DFT results

According to DFT (r2SCAN), interstitial H in β-Si3N4 (space group P63/m) (charge -1) has a H self-force constant along the softest principal axis of 7.5 eV/Å², an intermediate principal value of the onsite force-constant tensor Φ_ii of the hydrogen atom of 11.7 eV/Å² and an on-site IFC of H (stiffest axis) of 15.3 eV/Å².